With derived from a calculation of masses (PBEsol's bands fitted to HSE06's, with spin-orbit coupling), we obtain for orthorhombic thallous iodide a limited electron density-of-states effective mass (HSE06) of 0.66 m0.

Calculations on 2H-molybdenum sulfoselenide [P6_3mc] with derived from a calculation of masses (PBEsol's bands fitted to HSE06's, with spin-orbit coupling) yield a limited electron density-of-states effective mass (HSE06) of 1.94 m0.